DFT results

The boron–scandium complex (B_Si–Sc_Si) in 4H-SiC (4H polytype, charge 0, C1 symmetry, local vibrational mode: the 3rd highest of 3, mostly of atoms other than the defect's B, in a phonon gap) was studied in PBEsol at r²SCAN's lattice (remark: its lab check passed, but had no case like this), where its harmonic vibrational frequency equals 665 cm^-1.
Within r²SCAN+rVV10, a Cl atom (in Cl3HMoO; bonded to Mo) of the adsorbed product of the step O-MoCl4* + H2O → O-MoCl3(OH)* + HCl (earlier: MoCl5 binds at O-H and loses Cl as HCl) on hydroxylated monoclinic HfO2(-111), with 2.3 terminal OH and 2.3 bridging OH per nm² (coverage 0.76 per nm²) (remark: the product may have lower forms) is found to have a Cl–Mo bond length of 2.31 angstrom and a height above the topmost non-hydrogen atom of the adsorbate-free surface of 3.1 angstrom.
Within HSE06 hybrid DFT, the aluminum–carbon complex (Al_C–C_i) in diamond (C) (in its lowest form at each charge) is found to have a change in defect formation energy at -1.5% volumetric strain under hydrostatic deformation, charge state 0 of 839 meV, a change in defect formation energy at +1.5% volumetric strain under hydrostatic deformation, charge state 0 of -820 meV, an E_f(ε) − E_f(0) for charge state q = 0, biaxial strain ε = -2% in the (001) plane, most favorable orientation of 1413 meV, an E_f(ε) − E_f(0) for charge state q = 0, biaxial strain ε = +2% in the (001) plane, most favorable orientation of -2482 meV, a formation enthalpy change of the defect in charge state 0 with uniaxial loading along [110] to -1% strain, preferred orientation of 291 meV and a formation enthalpy change of the defect in charge state 0 with uniaxial loading along [110] to +1% strain, preferred orientation of -662 meV.
interstitial O at the asymmetric 35.4° grain boundary (1 -4 1)/(-11 -4 5) (Σ27) in fcc Ir (site ranked 88 of 123 from the most stable by a learned potential, 1.06 solute atoms per nm²) was studied in RPBE (remark: not checked against measurements), where its segregation energy E_seg, referenced to the lowest-energy site in bulk Ir (negative means segregation is favorable) equals -0.06 eV.
Within r²SCAN with semicore states, a Zn atom (bonded to 4 O at 1.92 to 1.98 Å) in amorphous InZnO_x (In/Zn = 2/1) (defect-free, quenched sample 6) (remark: such values missed their lab check; a learned potential made the glass) is found to have a ⁶⁷Zn NQCC (C_Q) of -13.8 MHz.
S on Si's site with added H near the interface of SiO2 on Si(001) (model 3) (3.7 Å into the Si from interface 1) was studied in HISS (remark: one site in one model; shallow levels aren't counted), where its charge state of lowest formation energy over the whole Si band gap equals 1 e.
An In atom (with a share of the trapped electrons; neighbours O at 2.09, 2.11, 2.17, 2.29 and 2.49 Å; nearest metal In at 2.72 Å; 2.26 Å from the defect) at an O vacancy holding one H (charge -1; as H on metal; the missing O was bonded to 2 In and 2 Zn; nearest metals In at 1.4 Å, In at 2.3 Å, Zn at 2.4 Å, Zn at 3.1 Å and Zn at 3.1 Å) in amorphous In-Ga-Zn-O (In:Ga:Zn = 2:1:3) was studied in r2SCAN meta-GGA (remark: not checked against measurements; a learned potential made the glass; it may ionize in a larger cell; metals trap two of the electrons, and in HSE06 such forms are almost never as stable as charge +1; without the cell's charged background, about 0.2 eV higher per unit of positive charge; with the core hole its sign may differ), where its initial-state In 1s core-level shift (CLS) from the mean In binding energy in the defect-free film equals -0.27 eV and its defect-induced initial-state shift in the In 1s binding energy of the same atom equals 0.04 eV.
Within r²SCAN ΔSCF on r²SCAN+rVV10 geometries, a C atom (in C5H7CuO2; bonded to O and 2 C, and to W of the surface) of the adsorbed product of the step Cu(acac)2 → Cu(acac)* + acac* on bare W(110) (coverage 0.88 per nm²) (remark: its lab check passed, but had no case like this; the product may have lower forms) is found to have a C 1s binding energy (referenced to the Fermi level, calibrated to one measured line) of 284.89 eV.
Tungsten incorporated on the aluminum sublattice in wurtzite AlN (net spin 0 μB at charge +3 and 1 μB at charge +2) was studied in DD-r²SCAN (remark: such values missed their lab check), where its photon energy of vertical emission on electron capture at charge +3, if radiative equals 3.78 eV, its vertical optical ionization energy, electron to the conduction band, initial charge state +2 equals 5.49 eV, its vertical photoluminescence energy for hole capture at charge +2 equals 1.16 eV and its vertical photoionisation energy for hole release from charge state +3 equals 2.87 eV.
MoSi2 [P6222, no. 180] (C40 structure, in tension along [0001], other stresses relaxed) was studied in r2SCAN meta-GGA (remark: treated as a metal, though r2SCAN gives it a small gap), where its length of the most stretched Si–Si bond at 12.5% tensile strain equals 2.778 angstrom.
An O atom (bonded to 1 In, 1 Ga and 2 Zn at 1.86 to 2.25 Å) in amorphous In-Ga-Zn oxide (In:Ga:Zn = 1:1:4) (defect-free, quenched sample 5) was studied in r²SCAN with semicore states (remark: such values missed their lab check; a learned potential made the glass; the sign means little, as η is near 1), where its ¹⁷O QCC (C_Q) equals 1.61 MHz.
A Ga atom (bonded to 4 O; 3.79 Å from the defect) at interstitial H (charge -1; as a hydroxyl; nearest metals Ga at 2.3 Å, Ga at 2.6 Å, In at 2.7 Å, Ga at 2.8 Å and Ga at 3.1 Å) in amorphous InGaO_x (In/Ga = 1/5) was studied in r2SCAN meta-GGA (remark: not checked against measurements; a learned potential made the glass; metals trap two of the electrons, and in HSE06 such forms are almost never as stable as charge +1; without the cell's charged background, about 0.2 eV higher per unit of positive charge; with the core hole its sign may differ), where its initial-state Ga 1s core-level shift (CLS) from the mean Ga binding energy in the defect-free film equals -0.05 eV and its defect-induced initial-state shift in the Ga 1s binding energy of the same atom equals -0.06 eV.
Within r²SCAN+rVV10, the band of the antisymmetric deformation of CH3 bonded to Si (6 modes per cell) at the reacting site after the step O-H* + SiMe3(NMe2) → O-SiMe3* + HNMe2 on α-quartz SiO2(0001) with 9.7 geminal silanols per nm² (1.4 nm² cell) (remark: such values missed their lab check in r2SCAN+rVV10; the product may have lower forms) is found to have a position of the band's lowest-lying mode in the harmonic approximation of 1435 cm^-1 and a harmonic wave number of the uppermost mode in the band of 1459 cm^-1.
Within r²SCAN molecular dynamics, the recoil ejection of AlBr from the surface of surface obtained by adding 3.6 Br atoms per nm² to bare Al(111) (kick along the outward normal to the group AlBr as a whole with ligands that it shared with its neighbours, which has 9 Al-Al and 1 Br-Al bonds to the surface and whose Al lies 2.66 Å below the highest atom, 0.83 nm² cell at 0 K, one trajectory after a recoil of 3.212 eV) is found to have a restoring force on AlBr at 23.01 fs of 0.76 eV/Å, a restoring force on AlBr at 44.76 fs of 0.78 eV/Å, a restoring force on AlBr at 70.07 fs of 1.17 eV/Å, a restoring force on AlBr at 97.34 fs of 1.31 eV/Å, a restoring force on AlBr at 132.4 fs of 1.19 eV/Å and a restoring force on AlBr at 183.05 fs of 0.60 eV/Å.
diffusion of the pair of substitutional Al and a vacancy on Si sites along the (114)[1-10] symmetric tilt grain boundary in C11b WSi2 was studied in RPBE (remark: not checked against measurements), where its E_seg relative to the same defect in bulk WSi2 (negative = bound) equals -1.81 eV.
the third transition state in the aqueous cleavage of the Ge-Ge bond of Ge(OH)F2-GeH3 (a cluster model of germanium) by F⁻ (3 further explicit waters, etchant at 1 mol/L, associative path; at this point: 2 H transfers) was studied in B3LYP-D4/C-PCM, where its germanium–germanium separation along the bond to the leaving group equals 4.884 angstrom and its absolute value of the imaginary frequency equals 610 cm^-1.
an extra Ir atom in porous OSG (SiCOH) with CH3:Si = 2:3 (charge 0, mean over cells' lowest sites) was studied in r2SCAN meta-GGA (remark: the glass is a bond-switching model), where its QTAIM charge of Ir equals -0.26 e and its total magnetic moment equals 1 μB.
Within harmonic transition-state theory on RPBE//rev-vdW-DF2, the reaction Ni(tmeda)Cl2* → Ni(tmeda)Cl* + Cl* on Al/Ni-terminated NiAl(110) precovered with 5.5 C2H5 per nm² (1.64 nm² cell, tmeda: tetramethylethylenediamine) (remark: the layer has a lower arrangement that the search missed; the saddle has no imaginary mode on a rigid slab; the layer rearranges into a higher form than its reference, and a lower one may exist; the search may have missed a lower arrangement of the layer; may be too fast, as any rise to the separated fragments isn't counted; may be bound too weakly, as this method favours another spin; the reactant is unbound in this method, so this means little) is found to have a log10 k_fwd (s⁻¹) at 200 °C of 11.2, a log10 k_fwd (s⁻¹) at 300 °C of 11.5 and a log10 k_fwd (s⁻¹) at 400 °C of 11.7.
the splitting of surface-bound SiCl4 into adsorbed SiCl3 and one chlorine adatom on the silicon-terminated (111) face of CoSi2 precovered with 5.4 cobalt atoms per square nanometer (1.12 nm² cell) was studied in optB88-vdW//rev-vdW-DF2 (remark: the same calculation in rev-vdW-DF2 missed its lab check on clean surfaces' barriers; the program warned about an electronic state; the saddle is mainly another motion than the bond's breaking; it binds differently on the clean surface), where its ΔETS relative to the clean surface (gas-phase reference for both) equals -1.41 eV.
A C atom (in C2H5N; bonded to 3 H and N) of the adsorbed product of the step NMe2* → MeN=CH2* + H* (earlier: NMe2 is adsorbed alone) on bare Rh(111) (coverage 1.01 per nm²) was studied in PBEsol ΔSCF on r²SCAN+rVV10 geometries (remark: not checked against measurements; the product may have lower forms), where its core-level C 1s binding-energy shift (relative to C bonded to 3 H and N in gaseous HNMe2, after adding the adsorbate-free surface's work function) equals -1.16 eV.
Within HSE06 hybrid DFT, Ga on Al's site next to N on O's site in alpha-Al2O3 [R-3c] (charge +2, spin 1/2, about C1 symmetry, nucleus: O with 1 N at 1.44 Å and 3 Al at 1.87 to 2.15 Å, 1.44 Å from the atom with the most spin) is found to have a ¹⁷O A-tensor eigenvalue of smallest magnitude of 5.05 MHz, a principal component of A(¹⁷O) with the second-largest magnitude of 9.77 MHz, a largest-magnitude principal value of the ¹⁷O hyperfine tensor of -36.0 MHz and a core-polarization contribution to the ¹⁷O isotropic hyperfine coupling constant of 8.36 MHz.
An S atom (bonded to 4 Mo of the surface) of reacted SO2 (split into 2 × O (on Mo) and S (on Mo)) on clean Mo(110) surface (coverage 0.89 per nm²) was studied in r²SCAN ΔSCF on r²SCAN+rVV10 geometries (remark: other products may be lower), where its S 2p3/2 binding energy (referenced to the Fermi level, calibrated to one measured line) equals 161.51 eV.
Within rev-vdW-DF2, Al(N(CH3)2)F adsorbed on Al-terminated D023-ZrAl3(110) is found to have a q_ads (Bader) of -0.58 e, a ΔWF on adsorption, 1.47 nm² per adsorbate of -0.04 eV and a highest-frequency harmonic mode of the adsorbate of 2981 cm^-1.
Ru [Fm-3m] (under a constant hydrostatic tension of 2 GPa, in tension along [111], other stresses relaxed, stress and strain counted from the hydrostatic state) was studied in r2SCAN meta-GGA (remark: past the first instability in r2SCAN), where its deformation enthalpy at 20% elongation equals 591.3 meV/atom and its deformation enthalpy at 22.5% elongation equals 691.5 meV/atom.